DFT (PBEsol) gives Sn2STe (P4/mmm) a formation energy per atom of -0.3 eV atom⁻¹.

PET-OMAD-S (machine-learned potential) gives Mo₂SSe₂Te (No. 156) (P3m1 atomic arrangement with 27% mixed pairs) (remark: doubtful: it includes the strain energy of another functional's geometry) a formation energy per atom of -0.6 eV atom⁻¹.

PET-MAD-S 1.6 (machine-learned potential) predicts that AsCd₂I (No. 166) has a formation energy per atom of -0.4 eV atom⁻¹.

PBE+D3(BJ) predicts that HfS₂Se₂Zr (No. 164) has a formation energy per atom of -1.5 eV atom⁻¹.

PBE+U predicts that F₅FeMg (No. 15) has a formation energy per atom of -3.1 eV atom⁻¹.

DFT (PBE) gives CuF₄In (No. 65) a formation energy per atom of -1.9 eV atom⁻¹.

revTPSS gives AsCa₄KO₃ (No. 187) (remark: doubtful: it includes the strain energy of another functional's geometry) a formation energy per atom of -1.9 eV atom⁻¹.

PET-OMat-S (machine-learned potential) predicts that Ge₃Pd₈Si₅ (No. 8) has a formation energy per atom of -0.5 eV atom⁻¹.

revTPSS gives CN₄Ti₅ (No. 87) (remark: doubtful: it includes the strain energy of another functional's geometry) a formation energy per atom of -1.7 eV atom⁻¹.

DFT (PBEsol) predicts that CsORb (No. 216) has a formation energy per atom of -1.0 eV atom⁻¹.

DFT (PBEsol) gives CLaRe₂Si (No. 63) a formation energy per atom of -0.4 eV atom⁻¹.

vdW-DF gives C₂Ge₅Pb (No. 156) a formation energy per atom of 0.6 eV atom⁻¹.

DFT (PBEsol) predicts that Bi₂LaO₆Ti (No. 146) (remark: doubtful: it includes the strain energy of another functional's geometry) has a formation energy per atom of -2.1 eV atom⁻¹.

DFT (PBE) gives Al₂LaO₆Y (No. 123) a formation energy per atom of -3.2 eV atom⁻¹.

RPBE predicts that beta-quartz GeO₂ (remark: doubtful: it includes the strain energy of another functional's geometry) has a formation energy per atom of -1.4 eV atom⁻¹. When GeO2 (phase not stated) is measured, the formation enthalpy is -580 kJ/mol (298 K).

r2SCAN meta-GGA gives Pd₂Si (No. 225) a formation energy per atom of -0.6 eV atom⁻¹. Experimentally, Pd2Si (P-62m) has a formation enthalpy of -240.2 kJ/mol.

PET-MAD-S 1.6 (machine-learned potential) predicts that InP (No. 187) has a formation energy per atom of 0.1 eV atom⁻¹. Measurements on InP (sphalerite, F-43m) find a formation enthalpy of -22 kcal/mol, or -0.477 eV/atom (298 K).

RPBE predicts that O₂SnZn (No. 99) (remark: doubtful: it includes the strain energy of another functional's geometry) has a formation energy per atom of -1.0 eV atom⁻¹.

PET-MAD-S 1.6+D3(BJ) (machine-learned potential) predicts that HfSSe (No. 156) (P3m1 atomic arrangement with 25% mixed pairs) has a formation energy per atom of -1.7 eV atom⁻¹.

MACE-MPA-0 (machine-learned potential) gives Pt2AgNiSi4 (Pm) a formation energy per atom of -0.4 eV atom⁻¹.

r²SCAN+SOC gives CGe₂Pb₃ (No. 156) a formation energy per atom of 0.8 eV atom⁻¹.

PET-OMat-S (machine-learned potential) predicts that VSiC2 (P3m1) has a formation energy per atom of 0.0 eV atom⁻¹.

DFT-LDA gives B₈C₄LaNd (No. 139) (remark: not the ground state) a formation energy per atom of 0.0 eV atom⁻¹.

DFT-LDA gives CrS₄Ta (No. 187) (remark: doubtful: it includes the strain energy of another functional's geometry) a formation energy per atom of -1.0 eV atom⁻¹.